First-principles data

HSE06 hybrid DFT predicts that Ba2Zn (Amm2) (on the lattice of Ba2Au) has an average DOS within approximately ±0.2 eV of the Fermi level of 0.847 states/eV per atom and an average vF of 2.678 10⁵ m/s.
r2SCAN meta-GGA predicts that hexagonal PdSn (P63/mmc) has an average DOS within approximately ±0.2 eV of the Fermi level of 0.455 states/eV per atom and an average vF of 8.711 10⁵ m/s.
DFT-LDA predicts that Ti2ZrC3 (Immm) has an average DOS within approximately ±0.2 eV of the Fermi level of 0.153 states/eV per atom.
r2SCAN meta-GGA predicts that tetragonal Rh2AgIn (P4/mmm) (constrained to the Rh2ZnIn lattice) has an average DOS within approximately ±0.2 eV of the Fermi level of 0.839 states/eV per atom and an average vF of 3.873 10⁵ m/s.
rMS-RPBEl gives SnSi3 (Pmma) (-1% uniaxial strain along [001]) an average DOS within approximately ±0.2 eV of the Fermi level of 0.089 states/eV per atom, a strain energy of 0.605 meV per atom and a stress along the uniaxial loading direction (positive for tension) of -0.934 GPa.
DFT (PBEsol) predicts that hexagonal ordered Mg0.875Zn0.125 (P-6m2) (remark: doubtful: the k-mesh, or the interpolation on it, may be too coarse) has an average DOS within approximately ±0.2 eV of the Fermi level of 0.317 states/eV per atom.
r²SCAN-L predicts that tetragonal Ba2TiS2Te2 (I4/mmm) (constrained to the Ba2ZrS2Te2 lattice) has an average DOS within approximately ±0.2 eV of the Fermi level of 0.236 states/eV per atom.
DFT (PBEsol) gives tetragonal NiRhAl2 (P4/mmm) an average DOS within approximately ±0.2 eV of the Fermi level of 0.548 states/eV per atom and an average vF of 4.774 10⁵ m/s.
r²SCAN+D4 gives tetragonal Ag5Cu3 (P4/mmm) (+0.75% strain applied along the [110] axis) an average DOS within approximately ±0.2 eV of the Fermi level of 0.265 states/eV per atom, a strain energy of 0.138 meV per atom and a stress along the uniaxial loading direction (positive for tension) of 0.519 GPa.
r²SCAN+rVV10 gives monoclinic PtNiS4 (P2/m) an average DOS within approximately ±0.2 eV of the Fermi level of 0.265 states/eV per atom.
DFT-LDA predicts that hexagonal Sc3Al4Ge2 (P-62m) (constrained to the Y3Al4Ge2 lattice) has an average DOS within approximately ±0.2 eV of the Fermi level of 0.549 states/eV per atom.
HSE06+D3(BJ) predicts that monoclinic PtNbSe4 (P2/m) has an average DOS within approximately ±0.2 eV of the Fermi level of 0.435 states/eV per atom.
LAK predicts that tetragonal NbRu2Pt (P4/mmm) (applied [100]–[001] shear of +2.25%) has an average DOS within approximately ±0.2 eV of the Fermi level of 0.715 states/eV per atom, an average vF of 4.776 10⁵ m/s, a strain energy of 4.691 meV per atom and a shear component of the stress tensor of 4.395 GPa.
DFT-LDA gives hexagonal Li3Zn (P63/mmc) an average DOS within approximately ±0.2 eV of the Fermi level of 0.386 states/eV per atom.
optPBE-vdW gives hexagonal CaAuAs (P-6m2) (+4.5% strain applied along the [1-100] axis) an average DOS within approximately ±0.2 eV of the Fermi level of 0.248 states/eV per atom, an average vF of 4.005 10⁵ m/s, a strain energy of 8.599 meV per atom and a stress along the uniaxial loading direction (positive for tension) of 2.492 GPa.
SOGGA gives cubic NbAlCo4 (F-43m) an average DOS within approximately ±0.2 eV of the Fermi level of 1.226 states/eV per atom.
WC gives cubic ScPtPdIn (F-43m) (-1.2% biaxial strain parallel to (111)) an average DOS within approximately ±0.2 eV of the Fermi level of 0.475 states/eV per atom and an average vF of 6.615 10⁵ m/s.
r2SCAN meta-GGA gives MgCeSn (I4/mmm) an average DOS within approximately ±0.2 eV of the Fermi level of 1.631 states/eV per atom, a spin polarisation of the electronic states near the Fermi level of 82.93 %, a Hill-averaged shear modulus GH of 38.19 GPa, a VRH-averaged elastic modulus E of 92.39 GPa, an elastic tensor component C11 of 98.55 GPa and an elastic tensor component C12 of 42.56 GPa.
HISS predicts that rhombohedral Ga5N2Sb3 (R3m) has an average DOS within approximately ±0.2 eV of the Fermi level of 0.094 states/eV per atom.
r2SCAN meta-GGA predicts that tetragonal SrZn2SnSi (I4mm) has an average DOS within approximately ±0.2 eV of the Fermi level of 0.194 states/eV per atom, an isotropically averaged Drude plasma energy of 4.013 eV, an intraband plasma energy for polarisation parallel to the basal plane of 4.473 eV, an intraband plasma energy for polarisation parallel to the c axis of 2.884 eV, a product of resistivity and electron mean free path, averaged over directions of 27.55 10⁻¹⁶ Ω m² and a resistivity–mean free path product in the basal plane of 22.98 10⁻¹⁶ Ω m².
DFT (PBEsol) gives BaLa2Zn2 (Cmmm) an average DOS within approximately ±0.2 eV of the Fermi level of 1.215 states/eV per atom, a Hill-averaged shear modulus GH of 14.16 GPa, a VRH-averaged elastic modulus E of 35.59 GPa, a Poisson's ratio (Hill) of 0.257, a polycrystalline P-wave velocity of 2.697 km/s and a transverse wave speed cT in a polycrystalline solid of 1.543 km/s.
rev-vdW-DF2 predicts that cubic TiIrCo4 (F-43m) has an average DOS within approximately ±0.2 eV of the Fermi level of 1.290 states/eV per atom, a spin polarisation of the electronic states near the Fermi level of -61.40 % and a max. atomic spin moment ms of 1.474 μB.
HSE06 hybrid DFT predicts that monoclinic Pt5Cd (C2/m) has an average DOS within approximately ±0.2 eV of the Fermi level of 0.702 states/eV per atom.
DFT (PBEsol) gives trigonal RuCo2Ag (P3m1) an average DOS within approximately ±0.2 eV of the Fermi level of 0.912 states/eV per atom, an average vF of 3.234 10⁵ m/s, a spin polarisation of the electronic states near the Fermi level of -5.22 % and a max. atomic spin moment ms of 1.730 μB.